Calculated properties

Task: estimate the PET-OMat-S (machine-learned potential) result for the neutral Hf vacancy (next to 4 S and 2 Se) in a sheet of ordered HfS1.6Se0.4 (30 atoms per supercell, pure elements as reference) (remark: doubtful: the cell, or its vacuum, may be too small for this result).
Answer: formation energy E_f 6.77 eV